Y3Pd2Si3 [P21/m], neutral Pd vacancy, 32-atom cell / r2SCAN meta-GGA / density of states within about 0.4 eV of the Fermi energy 0.392 states/eV per atom
Ca5Sn3H [Fmmm], cadmium dopant on a calcium site (CdCa) (4-fold site), 1 in every 20 substituted / HSE06 hybrid DFT / density of states within about 0.4 eV of the Fermi energy 0.311 states/eV per atom
NiAgS4 [P2/c], neutral vacant sulfur site (VS) (site 2 of 2), 24-atom host supercell / BEEF-vdW / density of states within about 0.4 eV of the Fermi energy 0.491 states/eV per atom
GaSiTe4 [I-4] / MS-PBEl / density of states within about 0.4 eV of the Fermi energy 0.618 states/eV per atom
Au7Ag5 [C2/m] / DFT (PBEsol) / density of states within about 0.4 eV of the Fermi energy 0.271 states/eV per atom
Fe6Al2B [P-62m], neutral Al-on-Fe antisite (14-fold site), 27-atom cell / r2SCAN meta-GGA / density of states within about 0.4 eV of the Fermi energy 0.486 states/eV per atom / spin polarisation in the vicinity of the Fermi level -56.86 % / total magnetic moment per cell 40.02 μ_B / largest local magnetic moment (spin contribution) 2.641 μ_B
Y5Pt2Ag [Fmmm], cobalt dopant on a platinum site (CoPt), 1 in every 8 substituted / r2SCAN meta-GGA / density of states within about 0.4 eV of the Fermi energy 0.958 states/eV per atom
Pt3Ge2 [Cmcm], scandium dopant on a germanium site (ScGe) (7-fold site), 1 in every 12 substituted / r2SCAN+SOC / density of states within about 0.4 eV of the Fermi energy 0.377 states/eV per atom
W3Si5C8 [Pm], neutral vacant carbon site (VC) (site 6 of 8), 64-atom host supercell / optPBE-vdW (remark: doubtful: the result may owe much to the strain of another method's geometry) / density of states within about 0.4 eV of the Fermi energy 0.315 states/eV per atom
La2Zn2Al3 [P21/m], neutral vacant zinc site (VZn), 28-atom host supercell / HSE06 hybrid DFT / density of states within about 0.4 eV of the Fermi energy 0.525 states/eV per atom
NbMo2CrC2 [P3m1], tantalum dopant on a niobium site (TaNb), 1 in every 4 substituted / r2SCAN+SOC (remark: doubtful: the average over energy may be far from the value at the Fermi level itself, and can even change the other way) / density of states within about 0.4 eV of the Fermi energy 0.553 states/eV per atom
Zr3GeN [Cmcm], hafnium dopant on a zirconium site (HfZr) (14-fold site), 1 in every 18 substituted / HSE06 hybrid DFT / density of states within about 0.4 eV of the Fermi energy 0.349 states/eV per atom
Ti6CoS2 [P31m], neutral vacant sulfur site (VS), 27-atom host supercell / DFT-LDA / density of states within about 0.4 eV of the Fermi energy 0.993 states/eV per atom
PtPdNi2Si2 [P4mm] / LAK / density of states within about 0.4 eV of the Fermi energy 0.190 states/eV per atom
Mo2Ga2C [P63/mmc], aluminum dopant on a gallium site (AlGa), 1 in every 16 substituted / r2SCAN meta-GGA / density of states within about 0.4 eV of the Fermi energy 0.399 states/eV per atom
PdHgRh2O6 [Cmmm], As substituting for O (2-fold site), 1 in 18 / DFT (PBEsol) / density of states within about 0.4 eV of the Fermi energy 0.627 states/eV per atom